DFT results

At the r2SCAN+U level, rhombohedral Co2BaSb2O8 (space group R-3, #148) shows a net magnetic moment μ of 0.00 Bohr magnetons per atom.
At the r2SCAN level, Y3Zn2Al2Ge4As (space group R3m) shows a net magnetic moment μ of 0.00 Bohr magnetons per atom.
At the PBEsol level, HfRuP (space group P-62m) shows a net magnetic moment μ of 0.00 Bohr magnetons per atom.
At the r2SCAN level, tetragonal BeMgSi2P4 (space group I-4, #82) shows a net magnetic moment μ of 0.00 Bohr magnetons per atom.